We ran HSE06 with spin–orbit coupling on Zn0.375Cd0.625Se/Hg0.375Cd0.4375Mg0.1875S0.375Se0.625 (substrate: InP(001)) and found that its conduction band offset (Hg0.375Cd0.4375Mg0.1875S0.375Se0.625 relative to Zn0.375Cd0.625Se) is -0.438 eV, its valence band offset (Zn0.375Cd0.625Se relative to Hg0.375Cd0.4375Mg0.1875S0.375Se0.625) is 0.0505 eV, its calculated energy gap of Zn0.375Cd0.625Se is 1.62 eV and its calculated energy gap of Hg0.375Cd0.4375Mg0.1875S0.375Se0.625 is 1.23 eV.

When Mg0.3125Zn0.6875O/Cd0.0625Zn0.9375O (substrate: Cd0.0625Zn0.9375O(0001)) is calculated with HSE06 with spin–orbit coupling, the conduction band offset (Cd0.0625Zn0.9375O relative to Mg0.3125Zn0.6875O) is -0.581 eV, the calculated energy gap of Mg0.3125Zn0.6875O is 3.15 eV and the calculated energy gap of Cd0.0625Zn0.9375O is 2.29 eV.

When Hg0.5625Zn0.3125Mg0.125Se/CdS (substrate: InP(001)) is calculated with HSE06 with spin–orbit coupling, the conduction band offset (CdS relative to Hg0.5625Zn0.3125Mg0.125Se) is 0.507 eV, the valence band offset (Hg0.5625Zn0.3125Mg0.125Se relative to CdS) is 0.786 eV, the calculated energy gap of Hg0.5625Zn0.3125Mg0.125Se is 0.799 eV and the calculated energy gap of CdS is 2.09 eV.

We ran HSE06 with spin–orbit coupling on AlAs/AlAs0.625P0.375 on GaAs(001) and found that its conduction band offset (AlAs0.625P0.375 relative to AlAs) is -0.166 eV, its valence band offset (AlAs relative to AlAs0.625P0.375) is 0.129 eV, its calculated energy gap of AlAs is 1.97 eV and its calculated energy gap of AlAs0.625P0.375 is 1.93 eV.

We ran HSE06 with spin–orbit coupling on AlAs/GaAs (substrate: AlP0.8125Sb0.1875(001)) and found that its conduction band offset (GaAs relative to AlAs) is 0.0783 eV, its valence band offset (AlAs relative to GaAs) is -0.600 eV, its calculated energy gap of AlAs is 1.88 eV and its calculated energy gap of GaAs is 1.36 eV. Experiment gives the interface of GaAs with AlAs a conduction band offset of 0.29 eV (AlAs's edge is the higher, 300 K) and a valence band offset of 0.42 eV (GaAs's edge is the higher).

We ran HSE06 with spin–orbit coupling on Al0.125Ga0.875As/In0.1875Ga0.8125As0.5P0.5 (substrate: GaAs(001)) and found that its conduction band offset (In0.1875Ga0.8125As0.5P0.5 relative to Al0.125Ga0.875As) is 0.0288 eV, its valence band offset (Al0.125Ga0.875As relative to In0.1875Ga0.8125As0.5P0.5) is 0.126 eV, its calculated energy gap of Al0.125Ga0.875As is 1.44 eV and its calculated energy gap of In0.1875Ga0.8125As0.5P0.5 is 1.59 eV.

When Al0.625Ga0.375As0.875P0.125/Ge0.9375Sn0.0625 on Ge(110) is calculated with HSE06 with spin–orbit coupling (remark: this method failed a lab check: barrier for electrons), the conduction band offset (Ge0.9375Sn0.0625 relative to Al0.625Ga0.375As0.875P0.125) is -0.276 eV.

We ran HSE06 with spin–orbit coupling on Al0.4375Ga0.5625N/Al0.75Ga0.25N on AlN(0001) and found that its conduction band offset (Al0.75Ga0.25N relative to Al0.4375Ga0.5625N) is 0.428 eV, its calculated energy gap of Al0.4375Ga0.5625N is 4.26 eV and its calculated energy gap of Al0.75Ga0.25N is 5.04 eV.

We ran HSE06 with spin–orbit coupling on Ge/Si on Si0.5Ge0.5(110) and found that its conduction band offset (Si relative to Ge) is -0.392 eV, its valence band offset (Ge relative to Si) is 0.819 eV, its calculated energy gap of Ge is 0.548 eV and its calculated energy gap of Si is 0.975 eV. As measured, the interface of Ge with Si has a conduction band offset of 0.16 eV (in size, average, amorphous or crystalline overlayers on (111), photoemission). As measured, the interface of Si with Ge has a valence band offset of 0.22 eV (in size, 298 K, n-Ge on p-Si heterojunction, capacitance-voltage).

We ran HSE06 with spin–orbit coupling on ZnS/ZnSe (substrate: ZnS0.75Se0.25(110)) and found that its conduction band offset (ZnSe relative to ZnS) is -0.0487 eV, its valence band offset (ZnS relative to ZnSe) is -0.891 eV, its calculated energy gap of ZnS is 3.24 eV and its calculated energy gap of ZnSe is 2.30 eV.

We ran a dielectric-dependent hybrid with spin–orbit coupling on β-Al0.25In0.5Ga1.25O3/β-In0.25Ga1.75O3 (substrate: β-Al0.25In0.5Ga1.25O3(010)) and found that its conduction band offset (β-In0.25Ga1.75O3 relative to β-Al0.25In0.5Ga1.25O3) is 0.00547 eV, its calculated energy gap of β-Al0.25In0.5Ga1.25O3 is 4.54 eV and its calculated energy gap of β-In0.25Ga1.75O3 is 4.65 eV.

We ran HSE06 with spin–orbit coupling on In0.5Ga0.5P/In0.5Al0.25Ga0.25P (substrate: GaAs(001)) and found that its conduction band offset (In0.5Al0.25Ga0.25P relative to In0.5Ga0.5P) is 0.139 eV, its valence band offset (In0.5Ga0.5P relative to In0.5Al0.25Ga0.25P) is 0.122 eV, its calculated energy gap of In0.5Ga0.5P is 1.94 eV and its calculated energy gap of In0.5Al0.25Ga0.25P is 2.20 eV.

When InAs/InP0.5625Sb0.4375 on GaSb(001) is calculated with HSE06 with spin–orbit coupling, the conduction band offset (InP0.5625Sb0.4375 relative to InAs) is 0.472 eV, the valence band offset (InAs relative to InP0.5625Sb0.4375) is -0.222 eV, the calculated energy gap of InAs is 0.263 eV and the calculated energy gap of InP0.5625Sb0.4375 is 0.513 eV.

We ran HSE06 with spin–orbit coupling on GaSb/Al0.0625Ga0.9375Sb on In0.375Ga0.625Sb(001) and found that its conduction band offset (Al0.0625Ga0.9375Sb relative to GaSb) is 0.0236 eV, its valence band offset (GaSb relative to Al0.0625Ga0.9375Sb) is 0.0312 eV, its calculated energy gap of GaSb is 0.239 eV and its calculated energy gap of Al0.0625Ga0.9375Sb is 0.294 eV.

We ran HSE06 with spin–orbit coupling on Al0.625Ga0.375As/AlAs (substrate: AlAs(001)) and found that its conduction band offset (AlAs relative to Al0.625Ga0.375As) is -0.198 eV, its valence band offset (Al0.625Ga0.375As relative to AlAs) is 0.229 eV, its calculated energy gap of Al0.625Ga0.375As is 1.96 eV and its calculated energy gap of AlAs is 1.99 eV.

When Al0.1875Ga0.8125N/In0.1875Al0.125Ga0.6875N (substrate: Al0.1875Ga0.8125N(10−10)) is calculated with HSE06 with spin–orbit coupling, the conduction band offset (In0.1875Al0.125Ga0.6875N relative to Al0.1875Ga0.8125N) is -0.545 eV, the calculated energy gap of Al0.1875Ga0.8125N is 3.62 eV and the calculated energy gap of In0.1875Al0.125Ga0.6875N is 2.83 eV.

When InP0.6875Sb0.3125/GaAs0.6875Sb0.3125 (substrate: InP(001)) is calculated with HSE06 with spin–orbit coupling, the conduction band offset (GaAs0.6875Sb0.3125 relative to InP0.6875Sb0.3125) is 0.0391 eV and the calculated energy gap of GaAs0.6875Sb0.3125 is 0.628 eV.

When β-In0.25Ga1.75O3/β-Ga2O3 on β-AlIn0.25Ga0.75O3(−201) is calculated with a dielectric-dependent hybrid with spin–orbit coupling, the conduction band offset (β-Ga2O3 relative to β-In0.25Ga1.75O3) is 0.0460 eV, the calculated energy gap of β-In0.25Ga1.75O3 is 4.90 eV and the calculated energy gap of β-Ga2O3 is 5.10 eV.

When CdS0.75Te0.25/In0.6875Ga0.3125As (substrate: Cd0.25Mg0.75Se(110)) is calculated with HSE06 with spin–orbit coupling (remark: this method failed a lab check: barrier for electrons), the conduction band offset (In0.6875Ga0.3125As relative to CdS0.75Te0.25) is -0.304 eV.

We ran HSE06 with spin–orbit coupling on In0.1875Al0.8125As/AlAs (substrate: In0.1875Al0.8125As(001)) and found that its conduction band offset (AlAs relative to In0.1875Al0.8125As) is -0.160 eV, its valence band offset (In0.1875Al0.8125As relative to AlAs) is 0.0646 eV, its calculated energy gap of In0.1875Al0.8125As is 1.97 eV and its calculated energy gap of AlAs is 1.87 eV.

We ran HSE06 with spin–orbit coupling on ZnS0.3125Te0.6875/Hg0.125Cd0.875S0.9375Se0.0625 (substrate: GaAs(001)) and found that its conduction band offset (Hg0.125Cd0.875S0.9375Se0.0625 relative to ZnS0.3125Te0.6875) is -1.29 eV, its valence band offset (ZnS0.3125Te0.6875 relative to Hg0.125Cd0.875S0.9375Se0.0625) is 1.32 eV, its calculated energy gap of ZnS0.3125Te0.6875 is 1.68 eV and its calculated energy gap of Hg0.125Cd0.875S0.9375Se0.0625 is 1.71 eV.

When Hg0.6875Cd0.3125Te/CdTe (substrate: CdTe(001)) is calculated with HSE06 with spin–orbit coupling, the conduction band offset (CdTe relative to Hg0.6875Cd0.3125Te) is 0.822 eV, the valence band offset (Hg0.6875Cd0.3125Te relative to CdTe) is 0.339 eV, the calculated energy gap of Hg0.6875Cd0.3125Te is 0.105 eV and the calculated energy gap of CdTe is 1.27 eV.

We ran HSE06 with spin–orbit coupling on In0.5625Ga0.4375As/In0.25Al0.75As (substrate: In0.5Al0.5As(001)) and found that its conduction band offset (In0.25Al0.75As relative to In0.5625Ga0.4375As) is 0.813 eV, its valence band offset (In0.5625Ga0.4375As relative to In0.25Al0.75As) is 0.350 eV, its calculated energy gap of In0.5625Ga0.4375As is 0.605 eV and its calculated energy gap of In0.25Al0.75As is 1.77 eV.

When InP/AlAs0.3125P0.1875Sb0.5 on InP(001) is calculated with HSE06 with spin–orbit coupling, the conduction band offset (AlAs0.3125P0.1875Sb0.5 relative to InP) is 0.499 eV, the valence band offset (InP relative to AlAs0.3125P0.1875Sb0.5) is -0.380 eV, the calculated energy gap of InP is 1.38 eV and the calculated energy gap of AlAs0.3125P0.1875Sb0.5 is 1.50 eV.